First-principles data

* AlI3* on Cl-precovered Al-terminated γ-TiAl(110) (8.8 Cl per nm²), in-plane cell area 1.37 nm²: rev-vdW-DF2 (remark: the surface itself rearranges; the layer rearranges into a higher form than its reference, and a lower one may exist; the layer has a lower arrangement that the search missed; the search may have missed a lower arrangement of the layer; may include a further rebuilding of the surface; the layer is metastable) minimum bond length from adsorbed-species iodine to surface aluminum 2.73 Å, longest Al-I bond length in the adsorbate 2.69 Å